AuPtLaCa (Amm2, #38) by DFT (r2SCAN) -> elastic stiffness C11 107 GPa, elastic stiffness C12 64.2 GPa, elastic stiffness C13 58.3 GPa, elastic stiffness C22 96.9 GPa, elastic stiffness C23 44.8 GPa, elastic stiffness C33 103 GPa